DFT results

compound, symmetry, system, functional, remark, substitution energy [eV]
O9Te4, #148, "Zr substituting for Te (6-fold site), site fraction 1/8", rVV10, -, -5.1
stannite Cu2SiTe4Zn, -, "In substituting for Si, site fraction 1/4", r²SCAN+SOC, doubtful: it includes the strain energy of another functional's geometry, -0.9
chalcopyrite copper aluminum sulfide, #122, "Li substituting for Cu, site fraction 1/10", DFT-PBEsol, -, -1.7
NaBa3RuO6, R-3c, "K substituting for Ba, 1 in 12", DFT (r2SCAN), not the ground state, 3.6
In11Ti5, #99, "Sn substituting for In (site 1 of 7), site fraction 1/22", PET-OMAD-S (machine-learned potential), -, 0.0
Cr2V3, #139, "W substituting for Cr, site fraction 1/10", DFT-PBEsol, -, 0.3
Cu2La2P3, #2, "Sb substituting for P (8-fold site), site fraction 1/12", SOGGA11, doubtful: it includes the strain energy of another functional's geometry, 0.7
ω-titanium, -, "substitutional Pd impurity (11-fold site), site fraction 1/36", DFT-PBEsol, -, -0.6